rev-vdW-DF2 predicts that GeSeTe (space group P2₁/m) has a calculated band gap E_g of 0.00 eV.

DFT-HSE06 predicts that Li2BaNb2O7 (space group I4/mmm) (on the lattice of Li2SrNb2O7) has a calculated band gap E_g of 3.00 eV.

DFT-HSE06 gives Ga₅N₂P₂As (space group Imm2) (+2% uniaxial strain along [010]) a calculated band gap E_g of 1.32 eV.

LAK gives ZrTi₂PdSi₄ (zirconium titanium palladium silicide) (space group Pm) (+2.4% biaxial strain in the (010) plane, other dimensions held) a calculated band gap E_g of 0.00 eV.

DFT-HSE06 gives La₂AlLuO₆ (lanthanum aluminum lutetium oxide) (space group Pm) a calculated band gap E_g of 4.83 eV.

DFT-r2SCAN gives CdAu₂GeS₄ (space group Pmn2₁) (+1.6% biaxial strain in the (100) plane, other dimensions held) a calculated band gap E_g of 1.43 eV.

DFT-HSE06 predicts that Mo₃WTi₂C₆ (molybdenum tungsten titanium carbide) (space group P-3m1) has a calculated band gap E_g of 0.00 eV.

PBE0 gives C6H11NO5 (space group P1) a calculated band gap E_g of 7.39 eV.

HSEsol gives intermetallic HfTa₂W₈ (space group C2/m) (+1.5% uniaxial strain along [001]) a calculated band gap E_g of 0.00 eV.

DFT-HSE06 gives intermetallic Nb₃Co₈Zn (space group P3m1) a calculated band gap E_g of 0.00 eV.

TASK predicts that HfYNO₂ (space group I2₁2₁2₁) (at 10 GPa) has a calculated band gap E_g of 3.67 eV.

GW (G0W0 from r2SCAN) gives a sheet of WMo₂S₆ (tungsten molybdenum sulfide) (+1.5% biaxial strain in its plane) a calculated band gap E_g of 2.32 eV.